Computed values

compound, system, theory, remark, "energy of the transition state less that on the clean surface, both relative to the gas [eV]"
reaction Al(CH3)2Cl* → Al(CH3)2* + Cl* on Al-terminated θ-CuAl2(001) precovered with 2.2 Me-amd per nm², "1.83 nm² cell, Me-amd: N,N'-dimethylacetamidinate", RPBE//rev-vdW-DF2, "the layer has a lower arrangement that the search missed; counts from the reactant's rearranged layer; the top may be too high, as its layer is in a higher form than the reactant's; the clean surface's cell may differ in width", 0.68
the reaction CH3CH2I* → C2H5* + I* on Ir(111) precovered with 1.9 hfac per nm², "1.61 nm² cell, hfac: hexafluoroacetylacetonate", r2SCAN+rVV10//rev-vdW-DF2, the same calculation in rev-vdW-DF2 missed its lab check on clean surfaces' barriers; the clean surface's cell may differ in width; further bonds break past the saddle, -0.03
elementary step Mo(C6H6)(CO)3(ads) → Mo(cyclo[CCHCHCHCHCH])(CO)3(ads) + H(ads) on Mo(110) precovered with 9.1 NH nm⁻², in-plane cell area 1.75 nm², optB88-vdW//rev-vdW-DF2, "the same calculation in rev-vdW-DF2 missed its lab check on clean surfaces' barriers; the barrier may be too high, as the path starts above the reactants' lowest state; counts from the reactant's rearranged layer; the top may be too high, as its layer is in a higher form than the reactant's; it binds differently on the clean surface", 1.86
AlI3* → AlI2* + I* on Ir-precovered Al/Ir-terminated IrAl(110) (15.6 Ir/nm²), in-plane cell area 1.02 nm², optB88-vdW//rev-vdW-DF2, the same calculation in rev-vdW-DF2 missed its lab check on clean surfaces' barriers; the clean surface's value is doubtful, -0.16
reaction N2H4* → 2 NH2* on Ru(0001) precovered with 1.3 dmpd per nm², "1.59 nm² cell, dmpd: 2,4-dimethylpentadienyl", r2SCAN+rVV10//rev-vdW-DF2, the same calculation in rev-vdW-DF2 missed its lab check on clean surfaces' barriers; the clean surface's cell may differ in width, 0.31
surface reaction HCOOH(ads) → HCOO(ads) + H(ads) on Cp-covered Rh(111) (1.3 Cp nm⁻²), in-plane cell area 1.57 nm², optB88-vdW//rev-vdW-DF2, the same calculation in rev-vdW-DF2 missed its lab check on clean surfaces' barriers; the clean surface's cell may differ in width, -0.12
reaction Al(N(CH3)2)2(CH3)* → Al(N(CH3)2)(CH3)* + N(CH3)2* on Al-terminated Al3Ti(110) precovered with 8.6 C per nm², in-plane cell area 1.4 nm², RPBE//rev-vdW-DF2, the layer has a lower arrangement that the search missed; the surface itself rearranges; counts from the reactant's rearranged layer; may include a further rebuilding of the surface; it binds differently on the clean surface, -1.84
surface reaction Mo(CO)6* → Mo(CO)5* + CO* over Si-terminated tetragonal MoSi2(112) pre-covered by 19.4 Mo atoms per square nanometre, in-plane cell area 1.65 nm², rev-vdW-DF2, "this method missed its lab check on clean surfaces' barriers; only an estimate, as no saddle converged; the clean surface's value is doubtful; the top lies below the separated reactants or products", -5.47
elementary reaction SiH3N(CH3)2* → SiH2N(CH3)2* + H* on the Si-terminated (111) surface of C54-phase TiSi2 at a preadsorbed Br coverage of 8.8 nm⁻², in-plane cell area 1.36 nm², optB88-vdW//rev-vdW-DF2, the same calculation in rev-vdW-DF2 missed its lab check on clean surfaces' barriers; the layer has a lower arrangement that the search missed; the surface itself rearranges; the search may have missed a lower arrangement of the layer; may include a further rebuilding of the surface; the layer is metastable; it binds differently on the clean surface, 1.79
elementary step Co(CO)3(NO)* → Co(CO)2(NO)* + CO* on the Al/Co termination of CoAl(110) in the presence of 17.6 preadsorbed Co atoms/nm², in-plane cell area 0.91 nm², rev-vdW-DF2, "this method missed its lab check on clean surfaces' barriers; only an estimate, as no saddle converged; the clean surface's value is doubtful; further bonds break past the saddle", -1.02
reaction SiH3CH3* → CH3* + SiH3* on Si-terminated IrSi(011) (axes b < a < c) precovered with 5.1 F per nm², in-plane cell area 1.57 nm², rev-vdW-DF2, "this method missed its lab check on clean surfaces' barriers; the barrier may be too high, as the path starts above the reactants' lowest state; the surface itself rearranges; the layer rearranges into a higher form than its reference, and a lower one may exist; the clean surface's value is doubtful", 1.18
elementary step Ta(CH3)3Cl2* → Ta(CH3)2Cl2* + CH3* over the Al termination of Al3Ta(110) covered by an additional 17.2 Al atoms per nm², in-plane cell area 1.4 nm², optB88-vdW//rev-vdW-DF2, the same calculation in rev-vdW-DF2 missed its lab check on clean surfaces' barriers; it binds differently on the clean surface; DFT didn't follow the whole path; the clean surface's value is doubtful, 0.36
"surface reaction Si2H6* → SiH3SiH2* + H* on CsCl-type RuSi (110), Ru/Si-terminated, carrying 14.4 Si per nm² beforehand", in-plane cell area 0.97 nm², rev-vdW-DF2, this method missed its lab check on clean surfaces' barriers; it binds differently on the clean surface, 2.62
reaction Rh(CH2CHCH2)(CO)2* → Rh(CH2CHCH2)(CO)* + CO* on Si-terminated MnP-type RhSi(011) (axes b < a < c) precovered with 7.6 Cl per nm², in-plane cell area 1.58 nm², RPBE//rev-vdW-DF2, "the layer rearranges into a higher form than its reference, and a lower one may exist; the clean surface's value is doubtful; the top lies below the separated reactants or products", 2.59
the reaction SiH2Cl2* → SiHCl2* + H* on Si-terminated CoSi2(111) precovered with 3.4 acac per nm², "1.49 nm² cell, acac: acetylacetonate", RPBE//rev-vdW-DF2, "the layer has a lower arrangement that the search missed; the surface itself rearranges; counts from the reactant's rearranged layer; the top may be too high, as its layer is in a higher form than the reactant's; the clean surface's cell may differ in width; the clean surface's value is doubtful", 1.80
"Si3H8(ads) → SiH3SiHSiH3(ads) + H(ads) on Si-terminated PtSi(011), axes b < a < c, at an F precoverage of 5.1 nm⁻²", in-plane cell area 1.58 nm², RPBE//rev-vdW-DF2, it binds differently on the clean surface, 0.69
reaction Ni(iPr-amd)2* → Ni(CH3CH(CH3)NC(CH3)NC(CH3)CH3)(iPr-amd)* + H* on Al/Ni-terminated NiAl(110) precovered with 8.5 H per nm², "1.64 nm² cell, iPr-amd: N,N'-diisopropylacetamidinate", RPBE//rev-vdW-DF2, "the barrier may be far too high, as the path may not begin at the reactant's lowest pose; the surface itself rearranges; the clean surface was searched harder than the layer", -0.01
surface reaction SiH2Cl2(ads) → SiHCl2(ads) + H(ads) on Ni/Si-terminated NiSi(111) initially covered with 6.9 Cl adatoms per nm², in-plane cell area 1.16 nm², optB88-vdW//rev-vdW-DF2, the same calculation in rev-vdW-DF2 missed its lab check on clean surfaces' barriers; it binds differently on the clean surface, 0.58
reaction Si3H8* → SiH3SiHSiH3* + H* on Co/Si-terminated CoSi(100) precovered with 1.9 (EtCp) per nm², in-plane cell area 1.56 nm², rev-vdW-DF2, "this method missed its lab check on clean surfaces' barriers; the barrier may be too high, as the path starts above the reactants' lowest state; the clean surface's cell may differ in width; the clean surface's value is doubtful", 0.81
elementary step Nb(CH3)3Cl2(ads) + Si(ads) → Nb(CH3)3Cl(ads) + SiCl(ads) on Si-terminated NbSi2(10-12) at a precoverage of 13.7 Si nm⁻², in-plane cell area 1.53 nm², rev-vdW-DF2, this method missed its lab check on clean surfaces' barriers; the layer has a lower arrangement that the search missed; the surface itself rearranges, 1.35